{"compound": "CrV2S6", "space_group": "P2/c", "method": "HSE", "computed band gap [eV]": 0.62}